DFT results

According to DFT-PBEsol, AgGaO₂ (silver gallium oxide) (R3̄m, rhombohedral) (on the lattice of AgInO2) has a lowest zone-centre optic mode frequency (negative when imaginary) of 78.59 cm^-1.

At the PET-OMAD-S (machine-learned potential) level, Sn₃Ge₃Si₄ (Imm2, orthorhombic) shows a lowest zone-centre optic mode frequency (negative when imaginary) of 49.08 cm^-1.

According to PET-OMat-S (machine-learned potential), InGaAlSb₃ (P3m1, trigonal) (+1.5% biaxial strain in the (0001) plane, other dimensions held) has a lowest zone-centre optic mode frequency (negative when imaginary) of 33.04 cm^-1.

At the DFT-PBEsol level, tetragonal WSi2 (I4/mmm) (-3% uniaxial strain along [100], other dimensions held) shows a lowest zone-centre optic mode frequency (negative when imaginary) of 280.3 cm^-1.

According to DFT-PBE, Zr₂TiSiO₈ (Cmmm, orthorhombic) has a lowest zone-centre optic mode frequency (negative when imaginary) of -173.1 cm^-1.

At the r2SCAN+D3(BJ) level, ZrS₃ (zirconium trisulfide) (P2₁/m, monoclinic) (+2% biaxial strain in the (001) plane, other dimensions held) shows a lowest zone-centre optic mode frequency (negative when imaginary) of 79.84 cm^-1.

According to DFT-PBE, a two-dimensional crystal of WSe₂ (tungsten diselenide) (on the lattice of WS2) has a lowest zone-centre optic mode frequency (negative when imaginary) of 170.4 cm^-1.

At the PET-OMat-S (machine-learned potential) level, TiCo₂Al₂ (I4/mmm, tetragonal) shows a lowest zone-centre optic mode frequency (negative when imaginary) of 164.6 cm^-1.

At the PET-OMat-S (machine-learned potential) level, Cs₄PtPdC₄ (P3̄m1, trigonal) shows a lowest zone-centre optic mode frequency (negative when imaginary) of 21.14 cm^-1.

At the DFT-PBE level, zinc-blende gallium(III) arsenide (F4̄3m, cubic) (+2% uniaxial strain along [110]) shows a lowest zone-centre optic mode frequency (negative when imaginary) of 249.2 cm^-1.

According to DFT-r2SCAN, Zr₂N₂S (P6₃/mmc, hexagonal) (+0.75% shear strain between [1-100] and [11-20]) has a lowest zone-centre optic mode frequency (negative when imaginary) of 70.36 cm^-1, an average ε∞ of 8.585 and a zero-frequency electronic refractive index (directional average) of 2.930.

According to DFT-PBEsol, Al₃As₂Sb (Imm2, orthorhombic) has a lowest zone-centre optic mode frequency (negative when imaginary) of 70.92 cm^-1.

At the MACE-MPA-0+D3(BJ) (machine-learned potential) level, 1T-HfS2 (P-3m1) (-1.5% biaxial strain in the (0001) plane) shows a lowest zone-centre optic mode frequency (negative when imaginary) of 181.2 cm^-1.

At the DFT-r2SCAN level, Cd₂PbSSe₂ (I4̄m2, tetragonal) shows a lowest zone-centre optic mode frequency (negative when imaginary) of 18.26 cm^-1, an average ε∞ of 6.558 and a zero-frequency electronic refractive index (directional average) of 2.561.

At the rev-vdW-DF2 level, SSeI₄ (Cmmm, orthorhombic) (at 1 GPa) shows a lowest zone-centre optic mode frequency (negative when imaginary) of -164.3 cm^-1.

According to PET-OMat-S+D3(BJ) (machine-learned potential), Al4Te2SeS (P3m1) has a lowest zone-centre optic mode frequency (negative when imaginary) of 22.36 cm^-1.

According to optB88-vdW, ZnSnN2 (R-3m) has a lowest zone-centre optic mode frequency (negative when imaginary) of 64.89 cm^-1.

According to CHGNet 0.3.0 (machine-learned potential), La₂TiVO₆ (P4/mmm, tetragonal) has a lowest zone-centre optic mode frequency (negative when imaginary) of -78.51 cm^-1.

At the DFT-PBEsol level, CdInAlO₄ (R3m, rhombohedral) (-1% uniaxial strain along [0001]) shows a lowest zone-centre optic mode frequency (negative when imaginary) of 68.52 cm^-1.

At the SevenNet-0 (machine-learned potential) level, hexagonal diamond silicon (+2.4% biaxial strain in the (0001) plane) shows a lowest zone-centre optic mode frequency (negative when imaginary) of 137.5 cm^-1.

At the DFT-PBEsol level, InAlP₂ (P4̄m2, tetragonal) (-1.5% biaxial strain in the (001) plane) shows a lowest zone-centre optic mode frequency (negative when imaginary) of 92.53 cm^-1 and an average ε∞ of 9.493.

At the DFT-PBE level, β-molybdenum disilicide (P6₂22, hexagonal) (+3% biaxial strain in the (0001) plane, other dimensions held) shows a lowest zone-centre optic mode frequency (negative when imaginary) of 184.3 cm^-1.

According to DFT-r2SCAN, hexagonal cadmium telluride has a lowest zone-centre optic mode frequency (negative when imaginary) of 25.32 cm^-1.

According to DFT-r2SCAN, cubic lanthanum aluminum oxide (-1% biaxial strain in the (111) plane) has a lowest zone-centre optic mode frequency (negative when imaginary) of 157.2 cm^-1.